Calculated properties

bare C54-TiSi2(001), O atom (bonded to C, and to Ti of the surface) of intact adsorbed CO, coverage 0.64 per nm²; r2SCAN+rVV10 (remark: the thin slab distorts; the surface is metastable, as it has a lower form); r(O-C): 1.32 Å; adsorbate–surface O–Ti bond length: 1.96 Å; height along the surface normal, measured from the adsorbate-free slab's topmost heavy atom: 1.9 Å
amorphous In2O3 (a-In2O3), O atom (neighbours In at 2.13 Å (which has 5 O), In at 2.15 Å (6 O), In at 2.51 Å (6 O), In at 2.54 Å (6 O); 1.97 Å from the defect) at an O vacancy (charge +2; the missing O was bonded to 4 In; nearest metals In at 2.0 Å, In at 2.4 Å, In at 2.5 Å, In at 2.7 Å and In at 3.2 Å), convolved with a 1 eV broadening function, energies calibrated on the observed peak of ZnO; LAK with a full core hole on r2SCAN geometries (remark: such values missed their lab check; a learned potential made the glass; includes a lasting rearrangement of the glass); photon energy at which the O K-edge absorption cross section first reaches 0.25 Mb: 531.27 eV; spectral centroid Ec of the oxygen K-edge absorption in the range 528 to 548 eV: 537.77 eV; X-ray absorption peak energy Ep (O K edge, 1st of 3 peaks): 532.9 eV; energy position of oxygen K-edge XANES peak 2 of 3: 536.8 eV; O K-edge absorption peak energy (3rd of 3 peaks): 539.6 eV
amorphous Si3N4 with 4.3 NH2 and 4.3 NH per 100 Å² of surface, reaction Hhfac → C5HO2F6* + H* (Hhfac = hexafluoroacetylacetone (enol)), 1.16 nm² slab cell, gas phase at 10 Pa; transition-state theory on rev-vdW-DF2//r2SCAN+rVV10 (remark: this method missed its lab check on sticking probabilities; its edge-sharing tetrahedra may be unusually reactive; no saddle was found; one patch of a glass that a learned potential made; the slab has a lower form); base-10 logarithm of the per-site forward rate in s⁻¹ at 250 °C, assuming no reverse reaction: 4.2
Si-terminated fluorite NiSi2(111) under a thin melt-quenched TiN layer, 44 added atoms per nm², averaged over 2 structures, slab cut so its surface layer lies 0.78 Å above the subsurface (Ni) layer, lateral cell area 151 Å²; r²SCAN (remark: not checked against measurements; a learned potential made the layer; so thin a layer can crystallize, which makes the result depend on the cell); k∥-conserving fraction of electron reflection: 0.54; interband reflection probability of electrons: 0.38
amorphous HfO2 with 6.7 OH/nm², reaction O-H* + ZrCl4 → O-ZrCl3* + HCl (first ligand exchange), surface cell area 1.19 nm²; transition-state theory on RPBE//r2SCAN+rVV10 (remark: r2SCAN+rVV10 missed its lab check on barriers; one patch of a glass that a learned potential made; the saddle may be that of another motion); log10 of the rate constant in s⁻¹ from the adsorbed state at 100 °C: 3.3; log10 of the rate constant in s⁻¹ from the adsorbed state at 200 °C: 5.5; log10 of the rate constant in s⁻¹ from the adsorbed state at 300 °C: 7.0; log10 of the rate constant in s⁻¹ from the adsorbed state at 400 °C: 8.0
Ba-substituted Pbca HfO2 (antipolar orthorhombic), Ba/(all cations) = 3.12%, compensating O vacancy site fraction = 1.56%, polar-phase (111) in-plane lattice, ε∥ = 0%, this phase in its lowest-energy epitaxial orientation, single quasirandom Hf31BaO63 supercell; HSE06 on r2SCAN+rVV10 geometries (remark: not checked against measurements); calculated band gap (counting any defect levels): 5.83 eV
WC (space group P-6m2, No. 187), W-site Co, Δμi ≤ 0 and vacancy E_f ≥ 0 as the only bounds on the rich limits, no limits from other compounds; r²SCAN (remark: not checked against measurements); solution energy of Co under W-rich conditions, relative to bulk Co: 3.02 eV; solution energy of Co under C-rich conditions, relative to bulk Co: 2.56 eV
reaction cyclo[CH2CH2CH2CHCH2CH2CHCH]* → cod* + H* on Al/Ir-terminated IrAl(110), cod: 1,5-cyclooctadiene; harmonic transition-state theory on optB88-vdW//rev-vdW-DF2 (remark: the same calculation in rev-vdW-DF2 missed its lab check on barriers; the barrier may be too low, as DFT didn't follow the whole path); 200 °C forward rate constant, log10(k/s⁻¹): 5.8; 300 °C forward rate constant, log10(k/s⁻¹): 7.1; 400 °C forward rate constant, log10(k/s⁻¹): 8.0; log10(k_rev/s⁻¹) at 300 °C, per site at unit coverages: 1.4
gaseous Zr(NMe2)4, name: tetrakis(dimethylamido)zirconium (TDMAZ); binary-encounter-Bethe (BEB) theory on Hartree-Fock orbitals with an ωB97M-V threshold (remark: not checked against measurements; Hartree-Fock's electronic state may differ from DFT's); total electron ionization cross section at 8 eV: 0.205 Å²; total electron ionization cross section at 10 eV: 1.28 Å²; total electron ionization cross section at 12 eV: 2.66 Å²; total electron ionization cross section at 15 eV: 5.66 Å²; total electron ionization cross section at 20 eV: 13.0 Å²; total electron ionization cross section at 30 eV: 24.2 Å²
InAs (F-43m) at 6.25% Ge occupancy of the As site (1.1×10²¹ Ge atoms per cm³), periodically arranged neutral impurities, cell dimensions from r2SCAN+rVV10 for the undoped crystal, no spin-orbit interaction; r²SCAN (remark: the same calculation in HSE06 missed its lab check); Moss–Burstein shift from rigid-band doping of the pure host to the same hole concentration: 0.555 eV; optical hole mass with EF shifted rigidly in the undoped host bands to give the same hole count: 0.499 m_0; unscreened ħω_p (undoped host, rigid bands, same hole concentration): 1.75 eV
CH3C(CH2)NH2* on Si-terminated CoSi2(111); rev-vdW-DF2; d(C_ads–Si_surf), shortest: 2.06 Å; largest C-C bond length inside the adsorbate: 1.49 Å; C–N bond distance in the adsorbate: 1.32 Å
SiO2/Si(110), Si atom (bonded to 3 O at 1.62 to 1.64 Å and 1 Si at 2.43 Å; 1.8 Å from the defect's centre; 0.6 Å into the Si from the interface) at a Si vacancy (charge +1; spin moment 1 μB; 1.0 Å into the Si from the interface) in a stack; r2SCAN ΔSCF on HSE06 geometries (remark: atoms' shifts narrowly missed their lab check; one small model of the interface; the mean of any spin-split line; atoms move off their sites; the frozen core made Si's shifts 12% too large in test molecules); ΔEB(Si 2p) referenced to the mean EB inside the Si without the defect: 3.18 eV
ligand exchange between [HfF3(OH)3]²⁻ and HF in water (yielding [HfF4(OH)2]²⁻ + H2O); PBE0-D3(BJ)/SMD//B3LYP-D4 with no outer waters (remark: not checked against measurements, and ωB97M-V/SMD's mean absolute error on binding constants is 8.1 log units); log_10 K (25 °C): 13.6
paired Al_Hf and V_O at the 180° DW on (010) in o-HfO2 (Pca2_1), opposite sign of tetragonal distortion in the two domains, no polar-layer offset, local Pbca structure, defect of charge +1 at fractional coordinates (0, 0, 0) and (0.25, -0.25, -0.25) of the paraelectric parent, 3-coordinated oxygen site, wall area 53 Å² per defect; PBEsol on r2SCAN+rVV10 geometries (remark: not checked against measurements; uncorrected for its images' field, which can attract the wall); E_bind (defect–wall, positive when attractive): -0.004 eV; absolute energy difference between the two domains: 0.710 eV
W(110) with a (2×1) overlayer of 0.5 ML O in threefold hollow sites, H2 adsorbed, 1.13 nm² surface unit cell; RPBE//r2SCAN+rVV10 (remark: not checked against measurements); adsorption energy of the intact molecule, negative when bound: 0.02 eV
Ru(0001), with a quarter layer of O in hcp hollows (2×2), reaction Ru(EtCp)2 → Ru(EtCp)* + EtCp* (Ru(EtCp)2 = bis(ethylcyclopentadienyl)ruthenium), 1.01 nm² cell; r2SCAN+rVV10 (remark: not checked against measurements); energy of the adsorbed products relative to the separated reactants, with surface annealing: -1.15 eV